Computed values

Within DFT-PBEsol, substitutional Mo on the Ni sublattice at the Σ5 (310)/[001] STGB in fluorite NiSi2 (one solute atom per 0.92 nm²) (remark: not checked against measurements; the solute relaxes over 1 Å off that site) is found to have a lowest segregation energy, referenced to a substitutional site in bulk NiSi2 (negative values favour segregation) of -0.98 eV.